r2SCAN+rVV10 gives the reaction O-SnI3* + H2O → O-SnI2(OH)* + HI (co-reactant's ligand exchange; following O-H* + SnI4 → O-SnI3* + HI; the grafted Sn is bonded to one O of the surface) on α-cristobalite SiO2(101) with 4.9 single silanols per nm² (1.63 nm² cell) (remark: not checked against measurements) an energy change on reactant adsorption (adsorbed minus separated) of -0.88 eV, a final-state energy with the by-product desorbed, referenced to the isolated reactants of 0.61 eV, a reaction energy ΔEr before product desorption, referenced to the separated reactants of 0.19 eV and a gaseous product desorption energy of 0.43 eV.